- diamond cubic Si (Fd-3m), substitutional Au next to a H interstitial, charge -1, spin 1/2, about C1 symmetry, nucleus: Si with 3 Si at 2.32 to 2.35 Å, 1 Au at 2.45 Å and 1 H at 2.62 Å, with the most spin: r2SCAN on HSE06 geometries integrated spin magnetization in the atom's Voronoi volume 0.205 electrons